DFT results

At the PET-MAD-S 1.6 (machine-learned potential) level, ordered SrS$_{0.5}$Se$_{0.5}$ [R3m] shows a direction-averaged lattice contribution to the thermal conductivity at 300 K of 4.687 W/m-K, a κ$_L$ perpendicular to c at 300 K of 4.785 W/m-K, a lattice thermal conductivity parallel to c (300 K) of 4.492 W/m-K and an isotropic average of the lattice thermal conductivity tensor at 300 K in the absence of isotopic disorder of 4.764 W/m-K.
At the PET-OMat-S (machine-learned potential) level, TiV2MoN4 [P3m1] shows an elastic stiffness coefficient c$_{44}$ of 224.1 GPa, a ν (Hill average) of 0.211, a longitudinal acoustic velocity (polycrystalline average) of 9.552 km s⁻¹, a polycrystalline shear wave velocity of 5.780 km s⁻¹ and a Debye temperature (elastic) of 905.4 K.
At the DFT-PBEsol level, Ga1 Na1 S2 [P$\bar{3}$m1] shows a reciprocal of the direction-averaged inverse hole effective mass of 0.560 mₑ, a Hill shear modulus of 31.31 GPa, an isotropic Young's modulus in the Voigt–Reuss–Hill (VRH) scheme of 79.86 GPa, an elastic stiffness coefficient c$_{11}$ of 122.8 GPa and an elastic stiffness coefficient c$_{12}$ of 47.61 GPa.
At the MS1 level, ordered FrBa$_{0.5}$Sr$_{0.5}$F$_3$ [Fm$\bar{3}$m] shows a V/N of 24.4 Å³/atom.